Computed values

At the DFT-r2SCAN level, SmCu2O4 (space group C2/c) shows a total moment (4f moments not included) of 0.00 μB per formula unit. According to DFT-r2SCAN, NdNpO4 (space group R-3m) has a total moment (4f moments not included) of 2 μB per formula unit and a magnetisation excluding the 4f contribution of 0.29 T. At the r²SCAN+rVV10 level, the cesium praseodymium protactinium selenide Cs2Pr2PaSe6 (space group C2/m, monoclinic) shows a total moment (4f moments not included) of 1 μB per formula unit and a magnetisation excluding the 4f contribution of 0.029 T. According to DFT-r2SCAN, Tm6Mn23 (space group Fm-3m) has a total moment (4f moments not included) of 34.78 μB per formula unit, a magnetisation excluding the 4f contribution of 0.81 T and a Fermi-level spin polarization in percent (4f moments excluded) of 74. According to DFT-r2SCAN, the holmium chromium carbide Ho2Cr2C3 (space group C2/m, monoclinic) has a total moment (4f moments not included) of 0.00 μB per formula unit. According to DFT-r2SCAN, the praseodymium cobalt phosphide PrCo8P5 (space group Pmmn, orthorhombic) has a total moment (4f moments not included) of 0.00 μB per formula unit. At the r²SCAN+U level, BaTbMn2O5 (space group P4/nmm) shows a total moment (4f moments not included) of 0.00 μB per formula unit. At the r²SCAN+rVV10 level, the thallium thulium neptunium sulfide Tl3Tm3NpS8 (space group R-3m, rhombohedral) shows a total moment (4f moments not included) of 0.00 μB per formula unit. At the r²SCAN+U level, A-site-ordered perovskite Mn4Cu3TmO12 (remark: 4f levels left out) shows a total moment (4f moments not included) of 10.00 μB per formula unit, a magnetisation excluding the 4f contribution of 0.61 T and a Fermi-level spin polarization in percent (4f moments excluded) of 100. At the r²SCAN+U level, orthoferrite TmFeO3 shows a total moment (4f moments not included) of 0.00 μB per formula unit. At the DFT-r2SCAN level, NdFe2Si2 (space group I4/mmm) shows a total moment (4f moments not included) of 5.09 μB per formula unit, a magnetisation excluding the 4f contribution of 0.72 T and a Fermi-level spin polarization in percent (4f moments excluded) of 13. According to DFT-r2SCAN, intermetallic Dy2Fe14Al3 (space group R-3m, rhombohedral) has a total moment (4f moments not included) of 34.02 μB per formula unit, a magnetisation excluding the 4f contribution of 1.48 T and a Fermi-level spin polarization in percent (4f moments excluded) of -58. At the DFT-r2SCAN level, the thulium cobalt silicide TmCoSi (space group Pnma, orthorhombic) shows a total moment (4f moments not included) of 0.00 μB per formula unit. At the DFT-r2SCAN level, ThCr2Si2-type Co2SmP2 shows a total moment (4f moments not included) of 0.00 μB per formula unit. At the r²SCAN+rVV10 level, the rubidium thulium plutonium sulfide Rb3Tm2PuS6 (space group C2/m, monoclinic) shows a total moment (4f moments not included) of 5 μB per formula unit and a magnetisation excluding the 4f contribution of 0.18 T. According to DFT-r2SCAN, HoMnSi (space group Pnma) has a total moment (4f moments not included) of 0.00 μB per formula unit. At the DFT-r2SCAN level, the neodymium iron germanide NdFe2Ge2 (space group I4/mmm, tetragonal) shows a total moment (4f moments not included) of 5.36 μB per formula unit, a magnetisation excluding the 4f contribution of 0.71 T and a Fermi-level spin polarization in percent (4f moments excluded) of -28. According to DFT-r2SCAN, the terbium titanium silicide TbTiSi (space group P4/nmm, tetragonal) has a total moment (4f moments not included) of 0.21 μB per formula unit, a magnetisation excluding the 4f contribution of 0.039 T and a Fermi-level spin polarization in percent (4f moments excluded) of 19. According to DFT-r2SCAN, TmRb2Te3O12 (space group R-3m, rhombohedral) (remark: 4f levels left out) has a total moment (4f moments not included) of 1 μB per formula unit, a magnetisation excluding the 4f contribution of 0.041 T and a Fermi-level spin polarization in percent (4f moments excluded) of -96. According to DFT-r2SCAN, Ho2Cu(SO4)2(TeO3)2 (space group P-1) has a total moment (4f moments not included) of 0.00 μB per formula unit. At the DFT-r2SCAN level, Tm2Mn12P7 (space group P-6) shows a total moment (4f moments not included) of 0.00 μB per formula unit. According to r²SCAN+U, the barium dysprosium cobalt oxide BaDy2CoO5 (space group Pnma, orthorhombic) has a total moment (4f moments not included) of 0.00 μB per formula unit. According to DFT-r2SCAN, intermetallic TbFe6Ga6 (space group Immm, orthorhombic) has a total moment (4f moments not included) of 13.11 μB per formula unit, a magnetisation excluding the 4f contribution of 0.83 T and a Fermi-level spin polarization in percent (4f moments excluded) of 45. At the DFT-r2SCAN level, Er5Co4Si14 (space group P21/c) shows a total moment (4f moments not included) of 1.34 μB per formula unit, a magnetisation excluding the 4f contribution of 0.043 T and a Fermi-level spin polarization in percent (4f moments excluded) of 20. According to r²SCAN+U, CrTbTeO6 (space group P-31c, trigonal) has a total moment (4f moments not included) of 0.00 μB per formula unit. At the r²SCAN+U level, T′-praseodymium cuprate shows a total moment (4f moments not included) of 0.00 μB per formula unit. At the r²SCAN+U level, the calcium promethium manganese oxide CaPm3Mn4O12 (space group Pm, monoclinic) (remark: 4f levels left out) shows a total moment (4f moments not included) of 15.00 μB per formula unit, a magnetisation excluding the 4f contribution of 0.77 T and a Fermi-level spin polarization in percent (4f moments excluded) of 100. At the r²SCAN+rVV10 level, the rubidium promethium protactinium selenide Rb2Pm2PaSe6 (space group C2/m, monoclinic) shows a total moment (4f moments not included) of 1 μB per formula unit and a magnetisation excluding the 4f contribution of 0.031 T. According to DFT-r2SCAN, the promethium plutonium oxide PmPuO4 (space group R-3m, rhombohedral) has a total moment (4f moments not included) of 3 μB per formula unit and a magnetisation excluding the 4f contribution of 0.44 T. According to DFT-r2SCAN, the praseodymium cobalt carbide PrCoC2 (space group Cc, monoclinic) has a total moment (4f moments not included) of 0.00 μB per formula unit. At the r²SCAN+rVV10 level, Cs3SmU2S6 (space group C2/m) (remark: 4f levels left out) shows a total moment (4f moments not included) of 6 μB per formula unit, a magnetisation excluding the 4f contribution of 0.19 T and a Fermi-level spin polarization in percent (4f moments excluded) of 96. According to DFT-r2SCAN, Pr2B5 (space group C2/c) has a total moment (4f moments not included) of 0.27 μB per formula unit, a magnetisation excluding the 4f contribution of 0.032 T and a Fermi-level spin polarization in percent (4f moments excluded) of 18.